Calculated properties

crystal	space group	case	theory	result
Mn2Rb3F9	C2, #5	-	r2SCAN+U	crystallographic density Dx 4.11 g/cm^3; decomposition energy ΔEd (compound minus competing phases) 36 meV/atom
Li2Co3O5	P-1	-	r2SCAN+U	average volume per atom 8 Å3/atom
PaCs2F7	Pmmn, #59	-	r2SCAN meta-GGA	total magnetic moment per atom 0.0 μ_B/atom
BaSiOSe2	P2_1, #4	-	DFT (PBE)	average volume per atom 31 Å3/atom
VFe2HgO6	P-1, #2	-	r2SCAN+U	maximum on-site magnetic moment 3.88 Bohr magnetons; magnetization 0.00 T; lowest energy among non-FM spin configurations, referenced to FM -124 meV per magnetic atom
NiSnO3	R-3	-	r2SCAN meta-GGA	maximum on-site magnetic moment 1.66 Bohr magnetons; magnetization 0.00 T; lowest energy among non-FM spin configurations, referenced to FM -4 meV per magnetic atom
potassium trichloride	P2/m, #10	start: r²SCAN	G0W0@r2SCAN	lowest direct Eg^QP (G0W0 from r2SCAN) 4.46 eV; energy difference between the lowest direct and fundamental quasiparticle gaps (G₀W₀, r²SCAN starting point) 0.07 eV
MnFeO4H	Pmn2_1, #31	-	r2SCAN+U	maximum on-site magnetic moment 3.93 Bohr magnetons; magnetization 0.00 T; lowest energy among non-FM spin configurations, referenced to FM -60 meV per magnetic atom